A W dopant on a Zr site in monoclinic ZrO<sub>2</sub> (charge -1, spin 3/2, about C1 symmetry, nucleus: O with 3 Zr at 2.13 to 2.28 Å and 1 W at 2.20 Å, 2.2 Å from the atom with the most spin) was studied in DD-PBE0 on HSE06 geometries, where its isotropic part of the ¹⁷O hyperfine tensor equals -2.69 MHz, its ¹⁷O anisotropic hfi parameter (A∥ − a)/2 equals 1.54 MHz, its quadrupolar coupling constant χ of oxygen-17 equals -1.09 MHz and its spin-up minus spin-down electron count in the atom's Voronoi cell equals 0.079 electrons.
Within DD-PBE0 on HSE06 geometries, N on O's site next to Ti on Hf's site in monoclinic HfO2 [P21/c] (charge +2, spin 1/2, on the O site with 3 Hf at a mean 2.08 Å, about C1 symmetry, nucleus: O with 3 Hf at 2.04 to 2.12 Å, 2.8 Å from the atom with the most spin) is found to have an isotropic part of the ¹⁷O hyperfine tensor of -5.38 MHz, a ¹⁷O anisotropic hfi parameter (A∥ − a)/2 of -3.07 MHz, a quadrupolar coupling constant χ of oxygen-17 of -0.86 MHz and a spin-up minus spin-down electron count in the atom's Voronoi cell of 0.017 electrons.
Within DD-PBE0 on HSE06 geometries, Al on Sn's site next to Sb on Sn's site in rutile SnO2 [P42/mnm] (charge +1, spin 1/2, about C1 symmetry, nucleus: O with 1 Al at 2.12 Å and 2 Sn at 2.22 Å, with the most spin) is found to have an isotropic part of the ¹⁷O hyperfine tensor of -51.5 MHz, a ¹⁷O anisotropic hfi parameter (A∥ − a)/2 of -130 MHz, a quadrupolar coupling constant χ of oxygen-17 of -12.9 MHz and a spin-up minus spin-down electron count in the atom's Voronoi cell of 0.885 electrons.
Within r2SCAN on HSE06 geometries, interstitial Ru in α-Al2O3 [R-3c] (charge +1, spin 1/2, about Ci symmetry, nucleus: O with 4 Al at 1.85 to 1.99 Å, 4.69 Å from the atom with the most spin, mean of 2 alike) (remark: in a test radical the isotropic part was over 25% off the all-electron value) is found to have an isotropic part of the ¹⁷O hyperfine tensor of -5.46 MHz and a ¹⁷O anisotropic hfi parameter (A∥ − a)/2 of -0.64 MHz.
Within DD-PBE0 on HSE06 geometries, a Re dopant on a Ga site in β-Ga<sub>2</sub>O<sub>3</sub> [C2/m, No. 12] (charge +2, spin 1, on the Ga site with 6 O at a mean 2.00 Å, about C1 symmetry, nucleus: O with 2 Ga at 1.87 to 2.01 Å and 1 Re at 1.98 Å, 1.98 Å from the atom with the most spin) is found to have an isotropic part of the ¹⁷O hyperfine tensor of -4.87 MHz, a ¹⁷O anisotropic hfi parameter (A∥ − a)/2 of -6.22 MHz, a quadrupolar coupling constant χ of oxygen-17 of 5.07 MHz and a spin-up minus spin-down electron count in the atom's Voronoi cell of 0.130 electrons.
Within r2SCAN on HSE06 geometries, a complex of a N dopant on an O site and a Si dopant on a Hf site in HfZrO<sub>4</sub> [Pc, No. 7] (polar orthorhombic phase, Hf and Zr in alternate (001) planes, charge 0, spin 1/2, on the O site with 2 Hf and 1 Zr at a mean 2.11 Å, about C1 symmetry, nucleus: O with 2 Zr at 2.11 to 2.34 Å and 2 Hf at 2.15 to 2.22 Å, 2.9 Å from the atom with the most spin) (remark: this charge is never the stable one; in a test radical the isotropic part was over 25% off the all-electron value) is found to have an isotropic part of the ¹⁷O hyperfine tensor of -7.41 MHz and a ¹⁷O anisotropic hfi parameter (A∥ − a)/2 of -3.11 MHz.